First-principles data

tetragonal AlAuZn$_2$Se$_4$ in I-42m
functional: r2SCAN meta-GGA
formation energy: -0.71 eV per atom

tetragonal ZnCu$_2$Pt$_3$H$_2$ in P4/mmm
functional: DFT (PBEsol)
bulk modulus: 206 GPa